RPBE on rescaled r2SCAN geometries run on N6 Ta5 (P63/mcm), one F atom captured by the N monovacancy, F with 4 Ta and 4 N neighbors (remark: not checked against measurements; the real crystal is probably full of vacancies, unlike this ideal one) finished: interstitial F–vacancy binding energy without zero-point correction (positive = attractive) = 2.69 eV, vacancy trap binding energy for the fluorine interstitial (attraction positive, r2SCAN ZPVE included) = 2.71 eV